At the revTPSS level, BaPb7Zn4S12 (Pm) shows a hole effective mass (harmonic mean over directions) of 0.375 m₀. At the DFT (LDA) level, Na2Pb2Cl3I3 (P-4m2) (at 2 GPa) shows an electron effective mass m* of 0.32 m₀.